Zn4AlGaO7 (P63/mmc), (0001) plane strained biaxially by +3% / LC-ωPBE / computed Eg: 8.6 eV
Sn2In2Te5 (P-3m1), P-3m1 ordering, 0% unlike pairs / r2SCAN+rVV10 / density: 6.513 g/cm^3 / mean NN distance: 2.994 Å / unit-cell edge length a: 4.318 Å / c-axis lattice parameter: 34.89 Å
SnSi6C7 (Imm2) / DFT-r2SCAN / volume per atom: 11 Å³ per atom
Hf2MnNi3 (R-3m) / DFT-r2SCAN / formation energy per atom: -0.4 eV atom⁻¹
RuNiCu5Al (Pmm2), external pressure of 8 GPa / PBEsol+DMFT / highest long-lived on-site d-electron moment in the paramagnetic (PM) phase: 0.279 Bohr magnetons / highest instantaneous on-site magnetic moment of the d electrons: 1.450 Bohr magnetons / quasiparticle mass renormalization: 1.332
silica (SiO2) (P212121), (010) plane strained biaxially by +1% / HSE06+BSE / binding energy E_bind of the lowest momentum-direct exciton: 1.294 eV / n at 589 nm including e–h interaction: 1.549; vs expt.: unstrained SiO2 (quartz, P3121): refractive index = 1.544 (optical frequencies); unstrained SiO2 (α-quartz, P3121): exciton binding energy = 0.6 eV (single crystal, approximate, absorption edge minus first exciton peak)
Cd3Sn2Se2Te3 (C2/m) / DFT-r2SCAN (remark: doubtful: it includes the strain energy of another functional's geometry) / formation energy per atom: -0.4 eV atom⁻¹
Mg3BN3 (P4/mmm), +2% biaxial strain in the (001) plane, other dimensions held / DFT-PBEsol / optical transition energy (median): 5.882 eV / strain energy per atom: 7.350 meV atom⁻¹ / direction-averaged in-plane stress σip (positive for tension): 5.430 GPa
Y2CoWO6 (R-3), spin-restricted / r2SCAN+rVV10 / electronic density of states near the Fermi level (within about 0.2 eV): 0.505 states/eV per atom / ΔE vs. the FM-initialized calculation: 1284 meV per Co atom
MgCdSeTe (R3m), +2% biaxial strain in the (10-10) plane / AM05 / computed minimum direct band gap: 0.807 eV
CdGd3O (R-3m), uniaxial strain ε = -3% along [0001] / DFT-PBEsol / mean lateral strain ε_lat: 0.835 %
GaAl5As6 (Pmm2), external pressure of 1 GPa / GLLB-SC / computed Eg: 2.4 eV
CdHg3Zn4Se8 (P3m1), lattice fixed to that of CdHg3Zn4S8 / DFT-r2SCAN / mean NN distance: 2.413 Å / average distance from the Se site to its 4 nearest neighbors: 2.454 Å
SrPtH4 (Immm) / HISS / K0: 42 GPa
Ta2NiSi2 (P4/mbm) / revTPSS / electronic density of states near the Fermi level (within about 0.2 eV): 0.554 states/eV per atom
ZrAlNi6 (P4/mmm) / PBEsol+DMFT / computed Eg: 0.0 eV